Computed values

Formula, Symmetry, Case, Method, Remark, Result
CdF₂(111) slab, -, "reaction Cd* + 2 F* + 2 SiI4(g) → Cd vacancy + CdI2(g) + 2 SiFI3(g) at a top Cd atom (originally bonded to 7 F), 1.50 nm² cell", ωB97M-V//r2SCAN+rVV10, r2SCAN+rVV10 missed its lab check on which materials etch, energy of the overall reaction per atom removed 0.99 eV
monoclinic hafnium(IV) oxide, P2₁/c, "calcium–tungsten defect pair (Ca_Hf–W_Hf), charge -2, spin 1, about C1 symmetry, nucleus: Hf with 7 O at 2.04 to 2.24 Å, 3.4 Å from the atom with the most spin", PBEsol on HSE06 geometries, hardly checked against measurements for such a metal; the isotropic part lacks core polarization, A_iso(¹⁷⁷Hf) 9.65 MHz; ¹⁷⁷Hf dipolar HFC A_dip (A∥ = A_iso + 2A_dip) 0.27 MHz
"heavily Br-doped γ-InSe (R3m), [Br] = 3.4×10²⁰ cm⁻³ (2% of Se sites)", -, "bulk layered crystal, periodic array of neutral dopants, site beside 3 In (in its layer's upper half, along z), at the undoped r2SCAN+rVV10 lattice, site symmetry 3m, no spin-orbit coupling", r2SCAN on r2SCAN+rVV10 geometries, "the same calculation in HSE06 missed its lab check; another form is close in energy, and other methods may prefer it; the sampled k-points may miss some valleys", absorption-edge blueshift for the pristine host with as many added electrons and a uniform compensating background 0.826 eV; optical effective mass m*_opt of the dopant-free host with as many extra electrons and a uniform neutralizing background 0.314 mₑ; Drude plasma frequency of the pristine host with the same electron concentration and a uniform compensating background 1.22 eV
alpha-quartz germanium(IV) oxide, P3₁21, "sulfur substitutional on oxygen (S_O), net spin 0 μB at charge +2 and 1 μB at charge +1, in a metastable form at charge +2", r²SCAN, the same atoms are lower as another defect; one vibration describes it poorly; from an extrapolated curve; such values missed their lab check, Huang–Rhys factor S for relaxation in charge state +2 from the geometry of charge state +1 47
wurtzite GaN, P63mc, "N on Ga's site, charge -2, spin 1, about C1 symmetry", DD-PBE0 on HSE06 geometries, such values missed their lab check; the state is in doubt; the ground state is unsure; not corrected for spin contamination, ZFS parameter D (spin-spin only) 21253 MHz; magnitude of the spin-spin contribution to the fine-structure parameter E 655 MHz
non-crystalline In–Ga–Zn oxide with [In]:[Ga]:[Zn] = 3:2:1, -, "O atom (bonded to 1 In and 2 Ga; to 1 In and 3 Ga without the defect; 3.15 Å from the defect) at interstitial H (charge +1; as a hydroxyl; nearest metals Zn at 2.4 Å, In at 2.6 Å, Zn at 2.8 Å, Ga at 3.2 Å and Ga at 3.4 Å)", HSE06 on r2SCAN geometries, such values missed their lab check; a learned potential made the glass, C_Q(¹⁷O) 4.17 MHz
Se-doped wurtzite ZnO (8.33% anion substitution), -, "stress-free, Zn48O44Se4 cell, uniform polarization reversal through the layered hexagonal structure", r²SCAN, not checked against measurements, "activation barrier for ferroelectric switching 180.3 meV per formula unit; relative energy of the reversed state (initial state = 0, dopants not redistributed) 0.0 meV per formula unit; Ps along c (ΔP/2) 81.3 μC/cm2"
non-crystalline In–Ga–Zn oxide with [In]:[Ga]:[Zn] = 1:2:1, -, "Ga atom (bonded to 5 O; 3.42 Å from the defect) at interstitial H (charge +1; as a hydroxyl; nearest metals Ga at 2.3 Å, In at 2.6 Å, Ga at 2.8 Å, Ga at 2.8 Å and Ga at 2.9 Å)", r²SCAN, such values missed their lab check; a learned potential made the glass, gallium-71 quadrupolar coupling C_Q -15.3 MHz; ηQ 0.12